Calculated properties

Compound & Space group & Method & Unscreened plasma frequency ωp from the r²SCAN functional [eV] & ρ(300 K) for 8 nm × 8 nm wire from r2SCAN [uOhm cm] & Electrical resistivity due to phonon scattering at 77 K, calculated with Ziman's formula and the r2SCAN functional [uOhm cm] & Temperature coefficient of the phonon-limited resistivity at 300 K in r2SCAN [% per K] & Drude relaxation time at 300 K [fs] & r2SCAN electrical resistivity anisotropy ratio (max/min) \\
\hline
ThZrBi & I4/mmm & r2SCAN & 2.96 & 53.7 & 8.12 & 0.35 & 13.1 & 3.7 \\